revPBE+D3(BJ) gives argutite (germanium dioxide) a calculated smallest direct gap of 1.587 eV. When it is measured, the band gap is 4.68 eV (rutile).
PW91 gives the (11-20) rhombohedral ordered Cd0.5Zn0.5Te surface (No. 160) (4.5 Å slab) a calculated smallest direct gap of 2.110 eV.
HSE06@PBE gives the (10-10) surface of InGa5N6 (P31m) (4.9 Å film) a calculated smallest direct gap of 2.336 eV.
HSE06 gives the (001) surface of rutile TiO2 (P42/mnm) (7.4 Å film) a calculated smallest direct gap of 3.124 eV. As measured, bulk TiO2 (rutile, P42/mnm) has a smallest direct gap of 3.2 eV.